Computed values

* Li2Hf3N4 (space group P63mc, no. 186): r2SCAN enthalpy of formation -1.51 eV per atom
* Cs2NaTaTe4 (space group I-42m, no. 121): r²SCAN+rVV10 enthalpy of formation -0.92 eV per atom
* KAg3GaTa3O12 (space group R-3, no. 148): r2SCAN enthalpy of formation -2.07 eV per atom
* TiTeO5 (space group P21/c, no. 14): r²SCAN+rVV10 enthalpy of formation -2.01 eV per atom
* Mg2SeS (space group R-3m, no. 166): r²SCAN+rVV10 enthalpy of formation -1.57 eV per atom
* Ag2ZnSiSe4 (space group I222, no. 23): r²SCAN+rVV10 enthalpy of formation -0.43 eV per atom
* Ca14Ti13H2O39 (space group Pm, no. 6), no spin: r²SCAN+U enthalpy of formation -3.30 eV per atom
* TiTa2W5Hg (space group Cmcm): r2SCAN enthalpy of formation -0.07 eV per atom
* CaMg7Ni2O10 (space group C2/m): r2SCAN enthalpy of formation -2.60 eV per atom
* Ti2WRu5B2 (space group P4/mbm, no. 127): r2SCAN enthalpy of formation -0.55 eV per atom
* chalcopyrite silver aluminum selenide: r2SCAN enthalpy of formation -0.74 eV per atom
* Pd4SiSb7 (space group R3, no. 146): r2SCAN enthalpy of formation -0.28 eV per atom
* Ni7Ga4Si3 (space group R3, no. 146): r2SCAN enthalpy of formation -0.36 eV per atom
* Ag15CuTa15NbO48 (space group P1, no. 1): r²SCANh enthalpy of formation -2.24 eV per atom
* HfZr3O8 (space group I-42m, no. 121): r2SCAN enthalpy of formation -3.73 eV per atom
* LiBa3LaSi2N6 (space group Cc, no. 9): r2SCAN enthalpy of formation -1.18 eV per atom
* Y2CTe (space group R-3m, no. 166): r²SCAN+rVV10 enthalpy of formation -1.11 eV per atom
* TiTe3 (space group P21/m): vdW-DF-cx enthalpy of formation -0.53 eV per atom
* CrSiTeO8 (space group C2221, no. 20): r²SCANh enthalpy of formation -1.69 eV per atom
* PdHfS2 (space group P3m1): r²SCAN+rVV10 enthalpy of formation -1.22 eV per atom
* chalcopyrite copper gallium telluride: r²SCAN+rVV10 enthalpy of formation -0.32 eV per atom; vs observed: formation enthalpy -168.2 kJ/mol
* CuIrTe2 (space group R3m, no. 160): optB86b-vdW enthalpy of formation -0.04 eV per atom
* ZnGaGeAs3 (space group C2221, no. 20): r²SCAN+rVV10 enthalpy of formation -0.29 eV per atom
* Mg6Be6PbSn11P24 (space group C2, no. 5): r²SCANh enthalpy of formation -0.32 eV per atom